Compound, Symmetry, Case, Theory, Result
ordered In0.25Al0.75As, No. 1, -, hybrid DFT (HSE06), hole effective mass mh* harmonically averaged over directions 0.241 mₑ
TiZn3, P63/mmc, "(0001) surface, 8.5 Å film", DFT-LDA, WF 4.28 eV